Q: What does DFT-PBEsol give for monoclinic In₃Al₂N₃P₂ [Cm]?
A: The V/N is 17 Å³/atom.

Task: estimate the SevenNet-l3i5 (machine-learned potential) result for cubic HfNi₄Au [F4̄3m].
Answer: V/N 13 Å³/atom